Calculated properties

Crystal; Symmetry; Theory; Result
Sr3RhZn2; Pnma; r2SCAN; "ħω_p 2.02 eV; root-mean-square Fermi velocity 2.84 ×10⁵ m/s; resistivity–mean free path product (ρλ) 37.1 ×10⁻¹⁶ Ω m²; minimum unscreened plasma frequency 1.46 eV; largest intraband plasma frequency 2.76 eV; figure of merit ρλ along the optimal transport axis 22.3 ×10⁻¹⁶ Ω m²"
GdAl22O34; P-1; r2SCAN; net magnetic moment μ 0.00 μ_B/atom
marcasite-type RuP2; Pnnm, no. 58; r2SCAN; "average net Bader charge per Ru atom 0.18 e; average net Bader charge per P atom -0.09 e"
Hf2Pd4ZnAl; P-3m1; r2SCAN; K0 163 GPa
Hf3Te4S2; P3m1, no. 156; r2SCAN+rVV10; electronic density of states at the Fermi level N(EF) 0.11 per eV per atom
C11H18N2Sn; P-1; r2SCAN+rVV10; calculated Eg 3.19 eV
Mg2GeTe4; Pnma; r2SCAN+rVV10; "mh* along b 0.55 m_0; hole mass parallel to the c-axis 1.7 m_0; mh* along a 2.0 m_0"
K3Bi3ZrS8; R-3m; r2SCAN+rVV10; "electron DOS mass mde 0.75 m_0; CB effective density of states at room temperature 1.6e+19 cm⁻³; energy of the next conduction band above the lowest one 0.42 eV; effective mass (holes) 0.98 m_0; hole DOS effective mass 8.1 m_0; valence band effective density of states Nv at room temperature 5.8e+20 cm⁻³"
Sc8SnSb5; I-4, no. 82; r2SCAN; "saturation magnetization 0.18 T; spin polarization at the Fermi level 91 %"
SmRhH6; R-3m; r2SCAN; "mean Bader basin volume V_Bader of Sm 17.0 Å^3; mean Bader basin volume V_Bader of Rh 16.5 Å^3; mean Bader basin volume V_Bader of H 5.8 Å^3"
TlPbDyBr6; P-31c, no. 163; r2SCAN+rVV10 shifted to the HSE06 gap; "n(E ⊥ c) at 589 nm 2.09; refractive index for 589 nm light polarised parallel to the c-axis 2.04"
BaSrZnP2; Cmc21, no. 36; r2SCAN+rVV10; "elastic constant C11 107 GPa; elastic constant C12 34.4 GPa; elastic constant C13 29.8 GPa; elastic constant C22 84.4 GPa; elastic constant C23 39.0 GPa; elastic constant C33 56.8 GPa"